GeSc$_2$SeTe$_3$ [Imm2, #44], uniaxial ε_[010] = +3%, ε$_⊥$ = 0 by LDA (remark: doubtful: the gap is so narrow that the bands may be crossed or inverted) → computed band-gap energy 0.1 eV
Mo$_2$SiGe$_3$ [Pm, #6], P = 15 GPa by PBE → computed band-gap energy 0.0 eV